NaB2CN (space group Pmc21) by the RPA on the volume (on PBEsol's orbitals) => volume by the RPA 10.65 Å³ per atom
Be2PtS3 (space group P-4m2, #115) by the RPA on the volume (on PBEsol's orbitals) => volume by the RPA 15.71 Å³ per atom